Computed values

Within r²SCAN+U, MoCu2O5 (C2/m, no. 12) is found to have a shear modulus of 23 GPa and a Young's modulus of 62 GPa.